hybrid DFT (HSE06) run on monoclinic HfO2 [P2_1/c], defect pair of a Ba dopant on a Hf site and a vacancy on the O sublattice, charge +1, spin 1/2, on the O site with 3 Hf at a mean 2.08 Å, about C1 symmetry, nucleus: Hf with 7 O at 2.05 to 2.26 Å, 2.25 Å from the atom with the most spin (remark: this charge is never the stable one; the isotropic part lacks core polarization) finished: ¹⁷⁷Hf Fermi contact hyperfine interaction = -11.5 MHz, axial part (A∥ − A_iso)/2 of the ¹⁷⁷Hf hyperfine tensor = 0.33 MHz